PBEsol+DMFT predicts that a Mg_Nb center in 1T-NbS2 (25% Mg-doped) (remark: doubtful: differences from other cells or methods may come from unequal k-meshes, smearings or other settings) has a largest lasting moment of a d shell in the paramagnet of 0.100 μB and a largest instantaneous moment of a d shell of 1.647 μB.
PBEsol+DMFT gives the tetragonal CaNiAsN(100) surface (space group P4/nmm) (3.7 Å slab) a largest lasting moment of a d shell in the paramagnet of 0.011 μB and a largest instantaneous moment of a d shell of 0.676 μB.
PBEsol+DMFT predicts that elpasolite Rb2NaCuF6 has a largest lasting moment of a d shell in the paramagnet of 1.795 μB and a largest instantaneous moment of a d shell of 1.843 μB.
PBEsol+DMFT gives the rhombohedral YRuCo2Ga4(10-10) surface (space group R-3m) (3.5 Å slab) a largest lasting moment of a d shell in the paramagnet of 0.913 μB, a largest instantaneous moment of a d shell of 1.548 μB and a mass enhancement of the quasiparticles of 2.075.
PBEsol+DMFT predicts that monoclinic Mo3IrPt2 (space group P2/m) has a largest lasting moment of a d shell in the paramagnet of 0.097 μB, a largest instantaneous moment of a d shell of 1.765 μB and a mass enhancement of the quasiparticles of 1.085.
PBEsol+DMFT predicts that a V_Co (q = 0) center (site 2 of 4) in hexagonal Co7Ge4 (space group P-6m2) (supercell size: 33 atoms) has a largest lasting moment of a d shell in the paramagnet of 0.914 μB and a largest instantaneous moment of a d shell of 1.565 μB.
PBEsol+DMFT gives a Ni_Co center in tetragonal Fe5Co (space group P4/mmm) (1 of 4 replaced) a largest lasting moment of a d shell in the paramagnet of 2.046 μB and a largest instantaneous moment of a d shell of 2.472 μB.
PBEsol+DMFT gives tetragonal Mn3PtN (space group P-4m2) a largest lasting moment of a d shell in the paramagnet of 3.081 μB and a largest instantaneous moment of a d shell of 3.361 μB.
PBEsol+DMFT predicts that an Au_Pt center in rhombohedral Pt2Ni3 (space group R-3m) (12.5% Au-doped) has a largest lasting moment of a d shell in the paramagnet of 0.500 μB and a largest instantaneous moment of a d shell of 1.065 μB.
PBEsol+DMFT gives the tetragonal NaFeP(101) surface (space group P4/nmm) (9.8 Å slab) a largest lasting moment of a d shell in the paramagnet of 1.675 μB and a largest instantaneous moment of a d shell of 2.179 μB.
PBEsol+DMFT predicts that Cu substituting for V in Zn3V2O8 (space group Cmce) (1 in 4) has a largest lasting moment of a d shell in the paramagnet of 0.048 μB and a largest instantaneous moment of a d shell of 0.792 μB.
PBEsol+DMFT gives the (001) facet of ferrous pseudobrookite (FeTi2O5) (20.0 Å slab) a largest lasting moment of a d shell in the paramagnet of 3.830 μB and a largest instantaneous moment of a d shell of 3.859 μB.